r2SCAN run on Cd₂HgZnSeS₃ in Pmm2 finished: volume = 24.8 Å³ per atom
HSE06 run on Ba₂Br₅ in Ibam, -0.75% biaxial strain in the (001) plane finished: volume = 32.9 Å³ per atom
PBEsol run on Sc3YAl8 in P3m1 finished: volume = 18.3 Å³ per atom
HSE06 run on InScO3 in R3c finished: computed minimum direct band gap = 4.453 eV
r2SCAN run on LuCuO2 in R-3m, -1% biaxial strain in the (10-10) plane finished: computed minimum direct band gap = 2.946 eV
PBEsol run on Nb₃CrC₄ in Pm3̄m, -1% biaxial strain in the (001) plane (remark: without LO-TO splitting) finished: top zone-centre optical mode = 658 1/cm
PBEsol run on BaMgSe₂ in Cm finished: static εr = 15.1
LDA run on Sc₂AsTe in P6₃/mmc, -3% biaxial strain in the (0001) plane, other dimensions held finished: average DOS within approximately ±0.2 eV of the Fermi level = 0.479 states/eV per atom, total energy per atom referenced to zero strain = 25.18 meV per atom, ⟨σ∥⟩ (tension positive) = -6.554 GPa
PET-OMat-S (machine-learned potential) run on La4O in Pm-3m, -1.6% biaxial strain in the (110) plane (remark: without LO-TO splitting) finished: top zone-centre optical mode = 276 1/cm
PET-OMat-S (machine-learned potential) run on LaZn3Al in I4mm finished: VRH shear modulus G = 34.81 GPa, polycrystalline Young's modulus (Hill) = 88.98 GPa, stiffness matrix element C11 = 120.0 GPa, stiffness matrix element C12 = 27.65 GPa, stiffness matrix element C13 = 53.66 GPa, stiffness matrix element C33 = 91.37 GPa
PET-MAD-S 1.6 (machine-learned potential) run on BaCu₂SnS₃Se in P1 finished: E_f = -0.94 eV atom⁻¹
rVV10 run on Si₃GeS₄Se₄ in Imm2 finished: volume = 25.3 Å³ per atom
PBEsol run on MgNb₂Ir₃ in P4/mmm finished: volume = 15.4 Å³ per atom
r2SCAN+rVV10 run on Mg₂Cd₃SeTe₄ in R3m finished: E_f = -0.76 eV atom⁻¹
r2SCAN run on TaV2Ge6 in C222, on the lattice of TaNb2Ge6 finished: intrinsic resistivity at 300 K = 96.3 uOhm cm
MACE-MPA-0 (machine-learned potential) run on AuBO₂ in Cc (remark: without LO-TO splitting) finished: top zone-centre optical mode = 1269 1/cm